Calculated properties

monoclinic La2NpO6 [C2/m] by DFT (r2SCAN) => atomic volume 14.4 Å³/atom
monoclinic Cu2MnNa2Se4 [C2/m] by DFT (r2SCAN) => atomic volume 20.2 Å³/atom
triclinic AmN2O2Si2 [P1] by DFT (r2SCAN) => atomic volume 13.0 Å³/atom
monoclinic Co2In3Sn2Zr4 [P2/m] by DFT (r2SCAN) => atomic volume 20.4 Å³/atom
Zr2AgAl [I4/mmm] by DFT (r2SCAN) => atomic volume 19.6 Å³/atom
Ag5Ge2O6 [P-31m] by DFT (r2SCAN) => atomic volume 12.5 Å³/atom
monoclinic Br6K3Ti [P2_1/c] by r2SCAN+U+rVV10 => atomic volume 32.3 Å³/atom
monoclinic Ba2GaPt [P2_1/m] by DFT (r2SCAN) => atomic volume 32.6 Å³/atom